Simulation summary

formula, system, functional, quadrupole coupling eQVzz/h of ¹⁴N [MHz], net spin on the atom (in its Voronoi cell) [electrons]
wurtzite AlN, "Fe substituting for Al, charge +1, spin 2, about C3v symmetry, nucleus: N with 3 Al at 1.90 to 1.94 Å and 1 Fe at 1.91 Å, 1.91 Å from the atom with the most spin, mean of 3 alike", r2SCAN on HSE06 geometries, 0.95, 0.171